PBEsol ΔSCF on r²SCAN+rVV10 geometries predicts that a surface Al atom (bonded to F and 2 O, and to C of the adsorbate; 1.0 Å below the adsorbate-free surface's top heavy atom) beside intact adsorbed MgCp2 on am-Al2O3 with a surface F concentration of 7.2 at./nm² (adsorbed at a surface density of 0.90 × 10¹⁴ per cm²) (remark: its lab check passed, but had no case like this; one small patch, and a learned potential made the glass; the surface is metastable, as it has a lower form; partly dissociated, with a bond stretched by over 18%; a bond of the surface opens) has a ΔBE(Al 2p3/2) vs. the substrate peak of -0.14 eV. PBEsol on r²SCAN+rVV10 geometries predicts that a shorted metal-ferroelectric-metal structure of Pca2_1 Hf0.5Zr0.5O2(001) with Ti-terminated TiN(111) as top and bottom electrodes (8 cation planes thick, ordered alloy, rock-salt TiN strained to fit the film, abrupt single-domain model, polarization counted from cubic fluorite, with W in place of the metal of the electrode's first plane at its top interface, at the top electrode) (remark: the same calculation in r2SCAN+rVV10 missed its lab check; includes any change in the interface's bonding) has an electron barrier change ΔΦn upon polarization switching (away from the electrode minus toward it) of -0.26 eV. PW6B95-D3(BJ)//ωB97X-D3(BJ) gives the insertion channel of the gas-phase SiF2 + Sn(CH3)4 reaction leading to Sn(SiF2CH3)(CH3)3 a ΔH of reaction at 298 K of -174.7 kJ/mol. DFT (PBEsol) predicts that zinc- and silicon-codoped wurtzite Al0.75Sc0.25N, with 4.17% and 4.17% of cation sites occupied, respectively (zero stress, one Al32Sc12Si2Zn2N48 SQS supercell, best unconstrained minimum-energy path found for switching 48 f.u.) (remark: not checked against measurements) has a ΔEsw (switching barrier) of 71.9 meV per formula unit. LAK on r²SCAN geometries gives bulk CdTe (F-43m) in which 3.12% of the tellurium sites are occupied by antimony (impurity density 4.5×10²⁰ cm⁻³) (periodic doping, neutral charge state, lattice vectors held at pristine r2SCAN+rVV10 values, SOC off) (remark: not checked against measurements) an average energy of the Sb p-derived valence-band level, referenced to the valence band maximum of -0.27 eV, a bottom of the Sb p level in the valence band (above the valence band edge) of -0.42 eV, a top of the Sb p-like level in the VB relative to the VBM of -0.14 eV, an electron occupancy of the resonant Sb p level in the valence band of 98 % and a share on Sb of the Sb p level in the valence band of 29 %. r²SCAN ΔSCF on HSE06 geometries predicts that an O atom (bonded to 1 Si at 1.66 Å and 2 Ga at 1.93 to 2.02 Å; 2.9 Å from the defect's centre; 0.6 Å into the amorphous SiO2 from the interface at the Ga face (0001) of GaN) at an N vacancy with added F (charge +2; 1.4 Å into the GaN from the interface at the Ga face (0001) of GaN) in a stack of SiO2 on polar-face GaN (remark: atoms' shifts narrowly missed their lab check; one small model of the interface) has an O 1s core-level shift with respect to the mean binding energy in the interior of a-SiO2 without the defect of 0.63 eV. r²SCAN+rVV10 predicts that a Br atom (bonded to Ta of the surface; accepting an H bond from O) of reacted HBr (split into Br (on Ta) and H (on O)) on am-Ta2O5 with a surface OH concentration of 4.7 per nm² (adsorbed at a surface density of 0.79 × 10¹⁴ per cm²) (remark: one small patch, and a learned potential made the glass; the surface is metastable, as it has a lower form; other products may be lower) has a d(Br–Ta_surf) of 2.70 angstrom, a H···A hydrogen-bond length (accepted from O) of 2.31 angstrom and a z coordinate relative to the highest non-hydrogen atom of the slab without adsorbate of -0.6 angstrom. DD-PBE0 on HSE06 geometries predicts that a complex of vanadium substituting for silicon and fluorine substituting for carbon in 4H-SiC in P63mc (4H polytype, charge +1, spin 3/2, on the hexagonal site of C and the quasi-cubic site of Si, about C1 symmetry, nucleus: V with 3 C at 2.00 to 2.04 Å and 1 F at 2.05 Å, part of the defect and with the most spin) (remark: this charge is never the stable one; a state with opposed spins is lower; the ground state is unsure) has a N↑ − N↓ in the atom's Voronoi cell of 1.970 electrons.